DFT results

Formula, Space group, Method, Remark, Result
MgSnZn2O4, Pmm2, GGA-PBEsol, -, effective mass of electrons 0.58 m0
orthorhombic NaAgS, #67, DD-r2SCANH, -, calculated bandgap 3.9 eV
monoclinic Ga4As3F3, #8, r²SCAN, "doubtful: the cells may differ in a second way, such as a distortion that only some of them made, so their differences needn't come from the stated change", directionally averaged hole effective mass (harmonic mean) 0.189 m0
tetragonal Cu3AgSn5, #119, r²SCAN, -, ΔH_f 0.1 eV/atom